{"compound": "tetragonal CsK₂AgO₂", "space_group": "I4/mmm", "method": "r2SCAN+rVV10", "O quadrupolar coupling constant CQ (absolute value) [MHz]": 5.51, "maximum oxygen nuclear quadrupole resonance (NQR) frequency [MHz]": 1.65}
{"compound": "orthorhombic Pd₂Pt₃Ga₈", "space_group": "Cmmm", "method": "r2SCAN", "E_form [eV per atom]": -0.5}
{"compound": "cubic RhIrZnGe", "space_group": "F4̄3m", "method": "r2SCAN", "DOS at the Fermi level (SOC included) [per eV per atom]": 0.46}
{"compound": "NiSc7I12", "space_group": "R-3", "method": "r2SCAN+rVV10", "spacing between the uppermost valence band and the next one of like spin [eV]": 0.43}